DFT results

Ge2SbGaTe5 (space group P3m1, No. 156), (0001) biaxial strain, ε = +1.6% | DFT (LDA) (remark: doubtful) | near-Fermi-level density of states (DOS, window half-width ≈ 0.2 eV): 0.256 states/eV per atom
barium copper tin oxide BaCuSnO4 (space group I4mm, No. 107), at a pressure of 10 GPa | DFT-PBEsol (remark: doubtful) | near-Fermi-level density of states (DOS, window half-width ≈ 0.2 eV): 0.140 states/eV per atom
indium gallium aluminum selenide InGa2AlSe6 (space group R3, No. 146), [0001] axis strained by -3%, remaining dimensions unchanged | DFT-PBEsol (remark: doubtful: the k-mesh, or the interpolation on it, may be too coarse) | near-Fermi-level density of states (DOS, window half-width ≈ 0.2 eV): 0.010 states/eV per atom
nickel silicide NiSi2 (space group I4/mmm, No. 139) | DFT-r2SCAN | near-Fermi-level density of states (DOS, window half-width ≈ 0.2 eV): 0.509 states/eV per atom | mean carrier speed at the Fermi energy: 6.715 10⁵ m/s
NiAl3 (space group I4/mmm) | WC | near-Fermi-level density of states (DOS, window half-width ≈ 0.2 eV): 0.503 states/eV per atom | mean carrier speed at the Fermi energy: 6.825 10⁵ m/s
TaHfCN (space group R3m), on the lattice of TaNbCN | WC | near-Fermi-level density of states (DOS, window half-width ≈ 0.2 eV): 0.279 states/eV per atom | mean carrier speed at the Fermi energy: 8.160 10⁵ m/s
zirconium carbide Zr3C2 (space group P6_3/mmc, No. 194) | optB88-vdW | near-Fermi-level density of states (DOS, window half-width ≈ 0.2 eV): 0.247 states/eV per atom
Sn2SeTe3 (space group Pm, No. 6) | DFT-PBEsol (remark: doubtful) | near-Fermi-level density of states (DOS, window half-width ≈ 0.2 eV): 0.229 states/eV per atom
corundum-type V2O3 (space group R-3c, No. 167) | DFT (LDA) (remark: doubtful) | near-Fermi-level density of states (DOS, window half-width ≈ 0.2 eV): 0.398 states/eV per atom | degree of spin polarisation around E_F: 19.62 %
Ta2PAsS6 (space group Cm, No. 8) | DFT-PBE | near-Fermi-level density of states (DOS, window half-width ≈ 0.2 eV): 0.498 states/eV per atom
tantalum selenide TaSe2 (space group P6_3/mmc, No. 194), at a pressure of 4 GPa | DFT (LDA) | near-Fermi-level density of states (DOS, window half-width ≈ 0.2 eV): 0.820 states/eV per atom
intermetallic NiCu7 (space group Cmmm, No. 65), at a pressure of 8 GPa | DFT (LDA) | near-Fermi-level density of states (DOS, window half-width ≈ 0.2 eV): 0.363 states/eV per atom
VPd3Ni2SiGe2 (space group Pm, No. 6) | revTPSS | near-Fermi-level density of states (DOS, window half-width ≈ 0.2 eV): 0.608 states/eV per atom | degree of spin polarisation around E_F: -19.36 % | highest spin moment of any atom: 1.203 μB
In2Ag3Sn2 (space group C2/m) | DFT-PBEsol | near-Fermi-level density of states (DOS, window half-width ≈ 0.2 eV): 0.347 states/eV per atom
SnSi3 (space group P-4m2), on the lattice of GeSi3 | DFT-PBEsol (remark: doubtful) | near-Fermi-level density of states (DOS, window half-width ≈ 0.2 eV): 0.033 states/eV per atom
titanium tantalum aluminum carbide TiTaAlC (space group P-3m1, No. 164), +3% equibiaxial strain in (0001), other strain components zero | rev-vdW-DF2 | near-Fermi-level density of states (DOS, window half-width ≈ 0.2 eV): 0.306 states/eV per atom
HfTiCN (space group P4/mmm, No. 123) | DFT-PBEsol | near-Fermi-level density of states (DOS, window half-width ≈ 0.2 eV): 0.282 states/eV per atom | mean carrier speed at the Fermi energy: 6.899 10⁵ m/s | polycrystalline shear modulus in the Voigt-Reuss-Hill approximation: 202.5 GPa | Hill-averaged Young's modulus: 488.3 GPa | C11: 558.8 GPa | C12: 188.4 GPa
Ca2N (space group R-3m) | vdW-DF-cx | near-Fermi-level density of states (DOS, window half-width ≈ 0.2 eV): 0.283 states/eV per atom | mean carrier speed at the Fermi energy: 4.878 10⁵ m/s
CuPt-type Ga2AsSb, (0001) biaxial strain, ε = -0.75% | DFT (LDA) | near-Fermi-level density of states (DOS, window half-width ≈ 0.2 eV): 0.021 states/eV per atom | elastic strain energy: 1.234 meV per atom | mean in-plane normal stress in the tension-positive convention: -1.088 GPa
iron cobalt nickel boride Fe2CoNiB4 (space group Pm, No. 6), (001) biaxial strain, ε = -1% | vdW-DF | near-Fermi-level density of states (DOS, window half-width ≈ 0.2 eV): 0.488 states/eV per atom | degree of spin polarisation around E_F: -54.55 % | highest spin moment of any atom: 0.946 μB
alpha-Zr (space group P63/mmc), -2.4% biaxial strain in the (0001) plane | DFT-r2SCAN | near-Fermi-level density of states (DOS, window half-width ≈ 0.2 eV): 0.868 states/eV per atom | mean carrier speed at the Fermi energy: 3.670 10⁵ m/s | mean in-plane normal stress in the tension-positive convention: -4.124 GPa
lutetium telluride LuTe3, freestanding sheet | LDA+SOC (remark: doubtful) | near-Fermi-level density of states (DOS, window half-width ≈ 0.2 eV): 0.289 states/eV per atom
zirconium titanium selenide ZrTiSe4 (space group I-4m2, No. 119) | DFT-PBE | near-Fermi-level density of states (DOS, window half-width ≈ 0.2 eV): 0.242 states/eV per atom
hafnium titanium niobium nitride Hf2TiNbN4 (space group Cmmm, No. 65) | DFT (LDA) | near-Fermi-level density of states (DOS, window half-width ≈ 0.2 eV): 0.401 states/eV per atom
tin lead germanide SnPbGe2 (space group P-4m2, No. 115), ε_[100] = +1.5%, uniaxial | DFT (LDA) | near-Fermi-level density of states (DOS, window half-width ≈ 0.2 eV): 0.069 states/eV per atom | elastic strain energy: 1.464 meV per atom | uniaxial stress (+ tensile, − compressive): 1.123 GPa
LuCo3B2 (space group P6/mmm), on the lattice of LuOs3B2 | DFT-r2SCAN | near-Fermi-level density of states (DOS, window half-width ≈ 0.2 eV): 0.558 states/eV per atom | degree of spin polarisation around E_F: -31.47 % | highest spin moment of any atom: 1.254 μB
intermetallic CaHg3 (space group Pm-3m, No. 221) | DFT-PBEsol | near-Fermi-level density of states (DOS, window half-width ≈ 0.2 eV): 0.470 states/eV per atom | mean carrier speed at the Fermi energy: 8.492 10⁵ m/s
molybdenum arsenide MoAs (space group I4_1md, No. 109) | WC | near-Fermi-level density of states (DOS, window half-width ≈ 0.2 eV): 0.704 states/eV per atom | mean carrier speed at the Fermi energy: 3.423 10⁵ m/s
lanthanum manganese aluminum oxide La2MnAlO6 (space group P4/mmm, No. 123) | DFT-r2SCAN (remark: doubtful) | near-Fermi-level density of states (DOS, window half-width ≈ 0.2 eV): 0.074 states/eV per atom | degree of spin polarisation around E_F: 98.35 %
intermetallic MnCoNi6 (space group P4/mmm, No. 123), ε_[110] = -3%, uniaxial | DFT-PBEsol | near-Fermi-level density of states (DOS, window half-width ≈ 0.2 eV): 1.166 states/eV per atom | degree of spin polarisation around E_F: -59.32 % | highest spin moment of any atom: 3.173 μB | elastic strain energy: 9.639 meV per atom | uniaxial stress (+ tensile, − compressive): -10.16 GPa
intermetallic Fe2PtNi5 (space group P4/mmm, No. 123) | DFT-PBEsol | near-Fermi-level density of states (DOS, window half-width ≈ 0.2 eV): 0.785 states/eV per atom | degree of spin polarisation around E_F: -60.19 % | highest spin moment of any atom: 2.916 μB
Pb5C3Ge2 (space group P3m1), at 1 GPa | DFT-r2SCAN | near-Fermi-level density of states (DOS, window half-width ≈ 0.2 eV): 0.201 states/eV per atom